{"compound": "Pb2Sn8SeSTe8", "space_group": "#65", "method": "r²SCAN", "ΔE_mix vs. I4/mmm PbSn4SeTe4 and I4/mmm PbSn4STe4 [meV/atom]": 0.096}